First-principles data

We ran DFT (r2SCAN) on Zn substituting for Ga at the Ga-core Lomer edge dislocation in gallium monoarsenide in F-43m, no. 216 (Burgers vector 1/2⟨110⟩, line along ⟨110⟩, glide plane (001), core structure: 5/7 ring, one defect per 16.0 Å of line) (remark: the crystal between the cell's cores is strongly sheared) and found that its distance between Zn and its closest neighboring atom at the core, charge -1 is 2.41 Å, its q_Löwdin(Zn) at the dislocation core, defect charge q = -1 is 1.25 e, its distance from the dislocation core center to the most stable site, q = -1 is 9.1 Å and its excess Voronoi cell volume in the defect-free core at its preferred segregation site (charge state -1) is 1.5 %.